Sc6PdSi2 (P31m, no. 157), neutral v_Si, 27-atom supercell, referenced to the pure elements by N12 (remark: doubtful: it includes the strain energy of another functional's geometry) -> formation energy 2.70 eV
Ga2NAs (Cm, no. 8), neutral v_Ga (next to 1 N), 32-atom supercell, referenced to the pure elements by PBEsol -> formation energy 1.17 eV
BaFeS2O8 (P-3, no. 147), neutral v_S, 36-atom supercell, referenced to the pure elements by r2SCAN+rVV10 (remark: doubtful: it includes the strain energy of another functional's geometry) -> formation energy 8.24 eV
InHS (P-1), neutral Li interstitial, 24-atom cell, from the pure elements by PBEsol+D3 (remark: doubtful: it includes the strain energy of another functional's geometry) -> formation energy -0.83 eV